Relaxed structures from a DFT study of the reaction O-AlMe2* + H2O → O-AlMe(OH)* + CH4 (co-reactant's ligand exchange; following O-H* + AlMe3 → O-AlMe2* + CH4; the grafted Al is bonded to one O and one OH of the surface) on amorphous HfO2 with 6.7 OH per nm²

They can include metastable forms and reference structures, such as a clean host or a free molecule. Learned potentials proposed many of the starting structures, and made any amorphous part.

A slab (AlC2H19Hf28O63), relaxed in r2SCAN+rVV10 with the first 49 atoms held:
113
Lattice="11.0452 0 0 -0.3012 10.8186 0 0 0 27.5" pbc="T T F"
H 3.936 6.808 6
O 4.146 7.474 6.655
H 0.503 1.544 7.021
H 2.618 3.776 7.006
O 1.034 0.885 7.479
O 1.971 3.436 7.627
H 6.892 8.544 7.691
O 1.544 9.102 7.87
O 9.528 8.735 8.066
Hf 3.057 7.979 8.209
H 4.377 10.627 8.22
O 2.018 6.307 8.3
O 4.565 9.685 8.312
O 6.901 8.256 8.61
Hf -0.088 9.996 8.558
O 10.165 4.413 8.75
Hf 2.333 1.742 8.914
O 4.261 1.958 8.916
Hf 1.026 4.792 8.981
H 6.879 6.044 8.958
O 9.872 0.572 9.287
O 6.962 5.309 9.578
O 7.57 2.533 9.751
Hf 8.725 8.243 9.782
O 1.72 0.124 9.932
Hf 5.617 9.168 10.042
O 1.548 3.061 10.13
Hf 8.717 4.309 10.109
O 3.958 7.954 10.117
Hf 5.618 2.347 10.356
O 9.403 6.454 10.39
O 10.53 9.066 10.431
O 5.564 0.263 10.567
Hf 8.797 1.012 10.78
O 7.66 9.826 10.836
O 0.983 5.385 10.872
O 5.046 4.194 10.951
O 6.887 7.56 10.973
O 9.74 2.813 11.216
Hf 6.206 5.764 11.69
O 1.466 8.172 11.661
Hf 0.732 10.249 11.7
Hf -0.152 6.857 11.828
Hf 0.517 3.438 11.92
O 7.726 4.499 11.956
O 4.279 2.08 12.061
O 6.846 1.814 12.203
Hf 3.387 7.977 12.179
O 5.192 9.052 12.168
O 9.943 0.153 12.268
O 0.967 1.466 12.332
O 4.178 6.112 12.325
Hf 5.152 0.303 12.633
O 10.299 5.033 12.592
O 2.8 10.169 12.55
Hf 7.385 8.699 12.742
Hf 4.026 4.018 12.776
O 9.407 8.086 12.787
O 2.094 3.808 13.151
O 6.737 6.884 13.469
O 6.681 10.455 13.497
Hf 7.481 3.124 13.613
O 5.77 4.235 13.645
O 0.455 9.898 13.726
O 0.391 6.867 13.913
Hf 10.78 1.051 13.985
O -0.084 3.146 14.223
O 3.04 8.106 14.244
O 8.855 1.719 14.264
O 4.414 0.198 14.523
Hf 10.236 5.159 14.576
Hf 10.175 8.585 14.748
O 8.284 4.706 14.801
O 7.953 8.76 14.824
Hf 2.256 10.071 14.756
O 3.228 5.156 14.913
H 5.835 4.879 14.959
Hf 7.919 0.121 15.143
O 1.562 1.213 15.066
O 6.567 1.857 15.108
Hf 1.838 3.289 15.148
O 3.887 2.846 15.354
Hf 7.439 6.708 15.374
Hf 1.972 6.787 15.399
O 9.635 10.511 15.391
O 9.472 6.836 15.625
O 0.771 5.039 15.798
O 5.893 5.338 15.881
O 1.01 8.601 15.851
Hf 4.946 1.3 16.114
Hf 4.149 4.636 16.686
O 3.144 10.639 16.691
O 6.264 10.701 16.724
O 6.704 7.707 16.953
H 6.192 9.777 17.035
O 3.017 6.432 17.113
O 2.349 3.575 17.231
H 2.683 10.476 17.517
O 5.131 2.848 17.587
H 6.148 7.273 17.608
H 1.694 4.138 17.662
H 5.899 2.943 18.155
H 4.501 8.98 18.313
O 4.664 5.441 18.637
Al 3.342 6.738 18.849
C 4.12 8.503 19.22
H 4.999 4.911 19.361
H 3.385 9.186 19.66
H 0.97 6.547 19.821
H 1.741 4.969 19.891
H 4.952 8.457 19.931
C 1.923 6.042 20.014
H 2.138 6.197 21.077

A slab (AlCH17Hf28O64), relaxed in r2SCAN+rVV10 with the first 49 atoms held:
111
Lattice="11.0452 0 0 -0.3012 10.8186 0 0 0 27.5" pbc="T T F"
H 3.936 6.808 6
O 4.147 7.473 6.655
H 0.503 1.544 7.021
H 2.618 3.776 7.005
O 1.034 0.885 7.479
O 1.971 3.436 7.627
H 6.892 8.544 7.691
O 1.544 9.102 7.869
O 9.528 8.735 8.066
Hf 3.057 7.979 8.209
H 4.377 10.627 8.22
O 2.018 6.307 8.3
O 4.565 9.685 8.312
O 6.901 8.257 8.61
Hf -0.088 9.996 8.559
O 10.165 4.413 8.75
Hf 2.333 1.742 8.914
O 4.261 1.958 8.916
Hf 1.026 4.792 8.981
H 6.879 6.044 8.958
O 9.872 0.572 9.287
O 6.962 5.309 9.578
O 7.571 2.533 9.751
Hf 8.725 8.243 9.782
O 1.72 0.124 9.932
Hf 5.617 9.168 10.042
O 1.548 3.061 10.13
Hf 8.717 4.309 10.109
O 3.958 7.954 10.117
Hf 5.618 2.347 10.356
O 9.403 6.454 10.389
O 10.53 9.066 10.431
O 5.564 0.263 10.567
Hf 8.797 1.012 10.78
O 7.66 9.826 10.836
O 0.983 5.385 10.872
O 5.046 4.194 10.951
O 6.887 7.56 10.973
O 9.74 2.813 11.215
Hf 6.206 5.764 11.69
O 1.466 8.172 11.661
Hf 0.733 10.249 11.7
Hf -0.152 6.857 11.828
Hf 0.517 3.438 11.92
O 7.726 4.499 11.956
O 4.279 2.079 12.061
O 6.846 1.814 12.203
Hf 3.387 7.977 12.179
O 5.192 9.052 12.168
O 9.965 0.165 12.258
O 0.98 1.477 12.34
O 4.163 6.114 12.319
Hf 5.171 0.306 12.634
O 10.299 5.035 12.594
O 2.798 10.172 12.564
Hf 4.008 4.012 12.748
O 9.401 8.098 12.8
Hf 7.374 8.655 12.772
O 2.078 3.829 13.153
O 6.733 6.862 13.477
O 6.694 10.438 13.507
Hf 7.497 3.138 13.603
O 5.769 4.219 13.565
O 0.455 9.912 13.727
O 0.414 6.877 13.897
Hf 10.788 1.061 13.985
O 8.859 1.721 14.248
O -0.079 3.157 14.253
O 3.097 8.116 14.275
O 4.439 0.184 14.531
Hf 10.237 5.176 14.578
Hf 10.164 8.592 14.744
O 8.286 4.729 14.787
H 5.798 4.857 14.805
Hf 2.254 10.104 14.751
O 3.2 5.155 14.923
O 7.931 8.74 14.903
Hf 7.915 0.135 15.145
O 1.579 1.225 15.071
O 6.574 1.884 15.098
Hf 1.846 3.324 15.154
O 3.893 2.861 15.32
Hf 1.972 6.81 15.401
O 9.628 10.52 15.385
Hf 7.422 6.675 15.494
H 4.997 8.08 15.542
O 9.495 6.848 15.595
O 5.867 5.259 15.749
O 0.769 5.079 15.826
O 1.014 8.621 15.839
Hf 4.948 1.341 16.1
O 5.585 7.917 16.3
Hf 4.184 4.66 16.682
O 3.152 10.651 16.695
O 6.241 10.735 16.722
H 6.008 9.803 16.895
O 3.175 6.582 17.056
O 2.355 3.643 17.241
O 7.55 6.538 17.535
H 2.612 10.599 17.489
O 5.06 2.861 17.6
H 1.676 4.217 17.613
Al 4.61 7.38 17.763
H 8.42 6.589 17.936
H 6.188 5.765 18.196
O 5.199 5.734 18.252
H 5.617 2.959 18.375
H 4.489 9.739 18.828
C 4.536 8.706 19.18
H 3.673 8.544 19.832
H 5.426 8.627 19.813

A slab (AlCH17Hf28O64), relaxed in r2SCAN+rVV10 with the first 49 atoms held:
111
Lattice="11.0452 0 0 -0.3012 10.8186 0 0 0 27.5" pbc="T T F"
H 3.936 6.808 6
O 4.147 7.473 6.655
H 0.503 1.544 7.021
H 2.618 3.776 7.005
O 1.034 0.885 7.479
O 1.971 3.436 7.627
H 6.892 8.544 7.691
O 1.544 9.102 7.869
O 9.528 8.735 8.066
Hf 3.057 7.979 8.209
H 4.377 10.627 8.22
O 2.018 6.307 8.3
O 4.565 9.685 8.312
O 6.901 8.257 8.61
Hf -0.088 9.996 8.559
O 10.165 4.413 8.75
Hf 2.333 1.742 8.914
O 4.261 1.958 8.916
Hf 1.026 4.792 8.981
H 6.879 6.044 8.958
O 9.872 0.572 9.287
O 6.962 5.309 9.578
O 7.571 2.533 9.751
Hf 8.725 8.243 9.782
O 1.72 0.124 9.932
Hf 5.617 9.168 10.042
O 1.548 3.061 10.13
Hf 8.717 4.309 10.109
O 3.958 7.954 10.117
Hf 5.618 2.347 10.356
O 9.403 6.454 10.389
O 10.53 9.066 10.431
O 5.564 0.263 10.567
Hf 8.797 1.012 10.78
O 7.66 9.826 10.836
O 0.983 5.385 10.872
O 5.046 4.194 10.951
O 6.887 7.56 10.973
O 9.74 2.813 11.215
Hf 6.206 5.764 11.69
O 1.466 8.172 11.661
Hf 0.733 10.249 11.7
Hf -0.152 6.857 11.828
Hf 0.517 3.438 11.92
O 7.726 4.499 11.956
O 4.279 2.079 12.061
O 6.846 1.814 12.203
Hf 3.387 7.977 12.179
O 5.192 9.052 12.168
O 9.945 0.165 12.266
O 0.969 1.472 12.342
O 4.17 6.116 12.324
O 2.798 10.184 12.548
Hf 5.147 0.3 12.638
O 10.294 5.034 12.579
Hf 4.024 4.01 12.778
O 9.4 8.1 12.82
Hf 7.371 8.672 12.766
O 2.084 3.845 13.152
O 6.763 6.854 13.448
O 6.684 10.439 13.522
Hf 7.48 3.119 13.598
O 5.784 4.264 13.604
O 0.449 9.914 13.73
O 0.424 6.859 13.889
Hf 10.761 1.055 13.986
O -0.083 3.15 14.217
O 3.035 8.137 14.247
O 8.841 1.719 14.296
O 4.412 0.206 14.531
Hf 10.286 5.153 14.56
O 8.316 4.721 14.79
H 5.748 5.014 14.821
Hf 10.177 8.602 14.757
Hf 2.254 10.1 14.76
O 3.22 5.212 14.91
O 7.886 8.692 14.924
O 1.544 1.228 15.077
O 6.543 1.889 15.067
Hf 1.858 3.299 15.144
Hf 7.863 0.127 15.184
O 3.896 2.898 15.251
Hf 7.539 6.602 15.368
Hf 1.969 6.819 15.388
O 9.588 10.497 15.383
O 9.561 6.825 15.607
O 0.792 5.043 15.806
O 5.83 5.461 15.752
O 0.994 8.631 15.847
Hf 4.925 1.368 16.101
Hf 4.158 4.749 16.679
O 3.101 10.73 16.702
O 6.166 10.778 16.732
O 3.037 6.534 17.109
H 5.807 9.905 17.109
O 2.386 3.632 17.222
O 7.393 6.834 17.409
O 5.085 2.952 17.534
H 2.55 10.703 17.488
H 1.698 4.192 17.598
H 6.132 8.02 17.566
O 5.27 8.484 17.602
H 8.197 7.115 17.853
H 6.012 5.92 18.257
Al 4.106 7.355 18.296
H 5.578 3.032 18.353
O 5.051 5.767 18.372
H 2.495 8.807 19.643
C 3.159 7.97 19.88
H 2.529 7.189 20.316
H 3.834 8.319 20.666

A slab (AlCH17Hf28O64), relaxed in r2SCAN+rVV10 with the first 49 atoms held:
111
Lattice="11.0452 0 0 -0.3012 10.8186 0 0 0 27.5" pbc="T T F"
H 3.936 6.808 6
O 4.147 7.473 6.655
H 0.503 1.544 7.021
H 2.618 3.776 7.005
O 1.034 0.885 7.479
O 1.971 3.436 7.627
H 6.892 8.544 7.691
O 1.544 9.102 7.869
O 9.528 8.735 8.066
Hf 3.057 7.979 8.209
H 4.377 10.627 8.22
O 2.018 6.307 8.3
O 4.565 9.685 8.312
O 6.901 8.257 8.61
Hf -0.088 9.996 8.559
O 10.165 4.413 8.75
Hf 2.333 1.742 8.914
O 4.261 1.958 8.916
Hf 1.026 4.792 8.981
H 6.879 6.044 8.958
O 9.872 0.572 9.287
O 6.962 5.309 9.578
O 7.571 2.533 9.751
Hf 8.725 8.243 9.782
O 1.72 0.124 9.932
Hf 5.617 9.168 10.042
O 1.548 3.061 10.13
Hf 8.717 4.309 10.109
O 3.958 7.954 10.117
Hf 5.618 2.347 10.356
O 9.403 6.454 10.389
O 10.53 9.066 10.431
O 5.564 0.263 10.567
Hf 8.797 1.012 10.78
O 7.66 9.826 10.836
O 0.983 5.385 10.872
O 5.046 4.194 10.951
O 6.887 7.56 10.973
O 9.74 2.813 11.215
Hf 6.206 5.764 11.69
O 1.466 8.172 11.661
Hf 0.733 10.249 11.7
Hf -0.152 6.857 11.828
Hf 0.517 3.438 11.92
O 7.726 4.499 11.956
O 4.279 2.079 12.061
O 6.846 1.814 12.203
Hf 3.387 7.977 12.179
O 5.192 9.052 12.168
O 9.956 0.165 12.261
O 0.981 1.473 12.342
O 4.174 6.118 12.322
Hf 5.162 0.304 12.639
O 10.291 5.035 12.584
O 2.796 10.182 12.562
Hf 4.026 4.004 12.779
O 9.404 8.1 12.805
Hf 7.378 8.683 12.758
O 2.082 3.869 13.146
O 6.756 6.874 13.465
O 6.689 10.452 13.51
Hf 7.497 3.132 13.593
O 5.795 4.26 13.581
O 0.45 9.909 13.727
O 0.406 6.867 13.902
Hf 10.774 1.052 13.984
O -0.083 3.143 14.204
O 8.849 1.71 14.277
O 3.03 8.124 14.255
O 4.439 0.162 14.545
Hf 10.252 5.153 14.567
Hf 2.255 10.083 14.744
O 8.305 4.694 14.817
H 5.781 4.931 14.83
Hf 10.166 8.596 14.757
O 3.218 5.234 14.921
O 7.91 8.741 14.876
O 1.559 1.222 15.082
O 6.548 1.89 15.05
Hf 1.845 3.301 15.126
Hf 7.894 0.128 15.168
O 3.897 2.9 15.177
Hf 7.489 6.657 15.391
Hf 1.938 6.81 15.401
O 9.61 10.51 15.388
O 9.522 6.827 15.6
O 0.772 5.026 15.796
O 5.846 5.383 15.754
O 1 8.639 15.848
Hf 4.922 1.416 16.055
Hf 4.149 4.769 16.679
O 3.12 10.734 16.737
O 6.526 0.032 16.766
O 2.397 3.581 17.189
O 2.922 6.454 17.168
O 7.058 7.281 17.222
H 5.981 10.043 17.257
H 2.772 0.074 17.43
H 6.352 7.929 17.402
O 5.066 2.959 17.52
H 4.142 9.32 17.46
H 1.716 4.128 17.599
O 4.731 8.635 17.819
H 5.97 6.133 18.095
H 5.617 3.052 18.299
O 5.062 5.825 18.328
Al 3.889 7.225 18.468
H 2.146 8.131 20.102
C 2.975 7.419 20.17
H 2.547 6.475 20.517
H 3.637 7.781 20.961

A slab (AlCH17Hf28O64), relaxed in r2SCAN+rVV10 with the first 49 atoms held:
111
Lattice="11.0452 0 0 -0.3012 10.8186 0 0 0 27.5" pbc="T T F"
H 3.936 6.808 6
O 4.146 7.474 6.655
H 0.503 1.544 7.021
H 2.618 3.776 7.006
O 1.034 0.885 7.479
O 1.971 3.436 7.627
H 6.892 8.544 7.691
O 1.544 9.102 7.87
O 9.528 8.735 8.066
Hf 3.057 7.979 8.209
H 4.377 10.627 8.22
O 2.018 6.307 8.3
O 4.565 9.685 8.312
O 6.901 8.256 8.61
Hf -0.088 9.996 8.558
O 10.165 4.413 8.75
Hf 2.333 1.742 8.914
O 4.261 1.958 8.916
Hf 1.026 4.792 8.981
H 6.879 6.044 8.958
O 9.872 0.572 9.287
O 6.962 5.309 9.578
O 7.57 2.533 9.751
Hf 8.725 8.243 9.782
O 1.72 0.124 9.932
Hf 5.617 9.168 10.042
O 1.548 3.061 10.13
Hf 8.717 4.309 10.109
O 3.958 7.954 10.117
Hf 5.618 2.347 10.356
O 9.403 6.454 10.39
O 10.53 9.066 10.431
O 5.564 0.263 10.567
Hf 8.797 1.012 10.78
O 7.66 9.826 10.836
O 0.983 5.385 10.872
O 5.046 4.194 10.951
O 6.887 7.56 10.973
O 9.74 2.813 11.216
Hf 6.206 5.764 11.69
O 1.466 8.172 11.661
Hf 0.732 10.249 11.7
Hf -0.152 6.857 11.828
Hf 0.517 3.438 11.92
O 7.726 4.499 11.956
O 4.279 2.08 12.061
O 6.846 1.814 12.203
Hf 3.387 7.977 12.179
O 5.192 9.052 12.168
O 9.955 0.164 12.261
O 0.98 1.472 12.342
O 4.174 6.118 12.323
Hf 5.16 0.304 12.64
O 10.291 5.035 12.584
O 2.797 10.183 12.562
Hf 4.025 4.006 12.777
O 9.404 8.1 12.805
Hf 7.378 8.684 12.758
O 2.082 3.866 13.145
O 6.755 6.874 13.465
O 6.688 10.453 13.511
Hf 7.496 3.131 13.594
O 5.793 4.259 13.581
O 0.45 9.909 13.727
O 0.406 6.867 13.902
Hf 10.774 1.051 13.984
O -0.083 3.142 14.205
O 8.849 1.71 14.276
O 3.031 8.124 14.254
O 4.438 0.164 14.546
Hf 10.252 5.153 14.566
Hf 2.255 10.084 14.746
O 8.304 4.694 14.817
H 5.78 4.931 14.83
Hf 10.166 8.596 14.756
O 3.218 5.231 14.919
O 7.911 8.742 14.875
O 1.56 1.222 15.081
O 6.549 1.891 15.053
Hf 1.845 3.301 15.127
Hf 7.894 0.128 15.168
O 3.896 2.9 15.186
Hf 7.489 6.656 15.39
Hf 1.939 6.809 15.399
O 9.611 10.51 15.388
O 9.522 6.827 15.6
O 0.772 5.027 15.795
O 5.845 5.382 15.754
O 1.001 8.638 15.848
Hf 4.923 1.414 16.059
Hf 4.148 4.766 16.678
O 3.121 10.732 16.738
O 6.527 0.029 16.766
O 2.393 3.584 17.191
O 2.923 6.453 17.166
O 7.059 7.28 17.221
H 5.982 10.04 17.256
H 2.774 0.069 17.433
H 6.351 7.926 17.402
O 5.063 2.956 17.524
H 4.142 9.318 17.46
H 1.712 4.135 17.597
O 4.732 8.633 17.819
H 5.969 6.129 18.097
H 5.611 3.05 18.307
O 5.06 5.822 18.329
Al 3.888 7.223 18.466
H 2.163 8.155 20.107
C 2.974 7.423 20.169
H 2.523 6.486 20.51
H 3.645 7.763 20.963

A slab (AlCH17Hf28O64), relaxed in r2SCAN+rVV10 with the first 49 atoms held:
111
Lattice="11.0452 0 0 -0.3012 10.8186 0 0 0 27.5" pbc="T T F"
H 3.936 6.808 6
O 4.147 7.473 6.655
H 0.503 1.544 7.021
H 2.618 3.776 7.005
O 1.034 0.885 7.479
O 1.971 3.436 7.627
H 6.892 8.544 7.691
O 1.544 9.102 7.869
O 9.528 8.735 8.066
Hf 3.057 7.979 8.209
H 4.377 10.627 8.22
O 2.018 6.307 8.3
O 4.565 9.685 8.312
O 6.901 8.257 8.61
Hf -0.088 9.996 8.559
O 10.165 4.413 8.75
Hf 2.333 1.742 8.914
O 4.261 1.958 8.916
Hf 1.026 4.792 8.981
H 6.879 6.044 8.958
O 9.872 0.572 9.287
O 6.962 5.309 9.578
O 7.571 2.533 9.751
Hf 8.725 8.243 9.782
O 1.72 0.124 9.932
Hf 5.617 9.168 10.042
O 1.548 3.061 10.13
Hf 8.717 4.309 10.109
O 3.958 7.954 10.117
Hf 5.618 2.347 10.356
O 9.403 6.454 10.389
O 10.53 9.066 10.431
O 5.564 0.263 10.567
Hf 8.797 1.012 10.78
O 7.66 9.826 10.836
O 0.983 5.385 10.872
O 5.046 4.194 10.951
O 6.887 7.56 10.973
O 9.74 2.813 11.215
Hf 6.206 5.764 11.69
O 1.466 8.172 11.661
Hf 0.733 10.249 11.7
Hf -0.152 6.857 11.828
Hf 0.517 3.438 11.92
O 7.726 4.499 11.956
O 4.279 2.079 12.061
O 6.846 1.814 12.203
Hf 3.387 7.977 12.179
O 5.192 9.052 12.168
O 9.98 0.192 12.262
O 4.18 6.124 12.347
O 1.013 1.493 12.38
Hf 5.15 0.299 12.646
O 10.287 5.02 12.599
O 2.799 10.195 12.559
Hf 4.041 3.963 12.82
O 9.399 8.104 12.779
Hf 7.372 8.687 12.756
O 2.067 3.997 13.154
O 6.758 6.887 13.473
O 6.672 10.464 13.518
Hf 7.525 3.175 13.56
O 5.82 4.299 13.592
O 0.438 9.915 13.715
O 0.394 6.865 13.883
Hf 10.802 1.066 14.016
O 3.002 8.124 14.217
O 8.861 1.718 14.272
O -0.032 3.143 14.263
O 4.424 0.114 14.607
Hf 10.258 5.152 14.588
Hf 10.149 8.596 14.74
Hf 2.235 10.059 14.707
O 3.877 2.806 14.85
O 8.317 4.686 14.838
O 7.93 8.774 14.847
H 5.724 4.954 14.929
O 6.562 1.95 15.011
Hf 1.908 3.362 15.134
O 3.211 5.235 15.094
Hf 7.912 0.126 15.162
O 1.611 1.19 15.161
Hf 7.482 6.681 15.415
Hf 1.932 6.814 15.361
O 9.622 10.522 15.4
O 9.516 6.835 15.587
O 0.775 5.063 15.845
O 5.825 5.424 15.828
O 0.934 8.616 15.824
Hf 4.961 1.539 15.93
O 6.489 0.087 16.715
Hf 4.181 5.05 16.943
O 2.969 10.113 16.857
O 3.148 7.002 17.028
O 2.532 3.64 17.194
O 7.106 7.394 17.168
H 5.913 10.104 17.212
H 2.171 10.456 17.287
O 5.072 3.054 17.392
H 6.367 7.815 17.638
H 1.782 4.014 17.673
Al 3.311 8.555 17.895
H 5.735 3.153 18.081
O 5.039 8.805 18.241
O 4.836 5.535 18.715
H 5.236 9.139 19.119
H 5.068 6.348 19.164
H 1.085 8.64 19.151
C 2.136 8.722 19.444
H 2.243 9.668 19.985
H 2.315 7.923 20.171
